First-principles data

crystal; system; theory; remark; result
adsorbed Ni(CO)₃ on the Si-terminated (111) surface of NiSi₂ at a preadsorbed Si coverage of 15.6 atoms nm⁻²; 1.15 nm² cell; rev-vdW-DF2; -; "net Bader charge on the adsorbate -0.29 e; work function change on adsorption 0.32 eV; highest harmonic wavenumber of the adsorbate 2030 cm-1"
gas-phase protolysis Pt(CH3)2CpF + HF → Pt(CH3)CpF2 + CH4; -; transition-state theory with Eckart tunneling on PBE0-D3(BJ)//ωB97X-D3(BJ); "the same calculation in ωB97M-V missed its lab check on rates; part of the path wasn't followed, so the barrier may be higher"; "log10 of the rate constant in cm³ molecule⁻¹ s⁻¹ (100 °C, high-pressure limit) -33.2; log10 of the rate constant in cm³ molecule⁻¹ s⁻¹ (200 °C, high-pressure limit) -28.9; log10 of the rate constant in cm³ molecule⁻¹ s⁻¹ (300 °C, high-pressure limit) -26.1; log10 of the rate constant in cm³ molecule⁻¹ s⁻¹ (400 °C, high-pressure limit) -24.1"
amorphous In-Ga-Zn oxide (In:Ga:Zn = 2:3:1); "Zn atom (bonded to 5 O; to 4 O without the defect; 3.67 Å from the defect) at interstitial H (charge -1; as H on metal; nearest metals In at 1.8 Å, Ga at 1.9 Å, In at 2.5 Å, Zn at 2.6 Å and In at 3.2 Å)"; DFT-r2SCAN; "not checked against measurements; a learned potential made the glass; usually not the lowest form at this charge; without the cell's charged background, about 0.2 eV higher per unit of positive charge; with the core hole its sign may differ"; "initial-state Zn 1s binding-energy shift (relative to its element's mean in the defect-free film) 0.38 eV; initial-state Zn 1s binding-energy shift (relative to the same atom without the defect) 0.08 eV"
F-terminated m-HfO₂(-111) (18.3 F nm⁻²); "C atom (bonded to 3 H and N; 5.7 Å above the adsorbate-free surface's top heavy atom; one of 5 alike) of intact adsorbed HfCp(NMe2)3, coverage 0.76 per nm²"; HSE06 ΔSCF on r2SCAN+rVV10 geometries; "its lab check passed, but had no case like this; the surface is metastable, as it has a lower form; a bond of the surface opens"; core-level C 1s binding energy (from the vacuum level of the adsorbate-free surface, calibrated to one measured line) 292.37 eV